Calculated properties

Mo₄C₃ [R3m, No. 160], (112̄0) slab, 7.5-Å-thick slab; HSE06 (remark: doubtful: it includes the strain energy of another functional's geometry); γ_surf: 2.8 J/m²
Cu₂In₂S₃Te [C2, No. 5], lead dopant on a copper site (Pb_Cu), 1 out of 8; AM05 (remark: doubtful: it includes the strain energy of another functional's geometry); energy of substitution: 1.0 eV